DFT results

Formula & Symmetry & System & Method & Remark & Result \\
\hline
MgYAl$_4$ & P$\bar{3}$m1, no. 164 & (10$\bar{1}$0)-oriented surface, 14.3 Å film & r²SCAN & - & calculated band gap 0.00 eV \\
WC-type ZrSe & P$\bar{6}$m2, no. 187 & neutral hydrogen interstitial defect (H$_{i}$), 54-atom cell, Se-rich & LDA & doubtful: it includes the strain energy of another functional's geometry & E$_{form}$ -0.70 eV \\
Ir$_3$Co & R$\bar{3}$m, no. 166 & (11$\bar{2}$0)-oriented surface, 8.0 Å film & HSE & - & net magnetic moment μ 0.61 μ_B/atom \\
TiGeO$_4$ & C2/m, no. 12 & (100)-oriented surface, 4.7 Å film & HSE & - & calculated lowest direct bandgap 3.794 eV \\
TiSi3TaC5 & P3m1 & Zr substituting for Ta, 1 in 4 & GGA-PBEsol & - & DOS within ~0.4 eV of E$_F$ 0.205 states/eV per atom \\
Ta3Au & P4/mmm & (110) surface, 7.1 Å film & mBEEF & - & DOS within ~0.2 eV of E$_F$ 0.945 states/eV per atom \\
FeB$_4$O$_7$ & Cmcm, no. 63 & aluminum-for-boron substitution (Al$_{B}$) (site 2 of 2), 1 in 16 & GGA-PBEsol & - & DOS within ~0.4 eV of E$_F$ 0.258 states/eV per atom; degree of spin polarisation around E$_F$ -100 %; net magnetic moment of the simulation cell (spin only) 16 μB; largest local magnetic moment (spin contribution) 3.428 μB \\
ScPtPdIn & F$\bar{4}$3m, no. 216 & - & MACE-MPA-0 (machine-learned potential) & - & lowest zone-center optical phonon frequency (negative if imaginary) 76.71 1/cm \\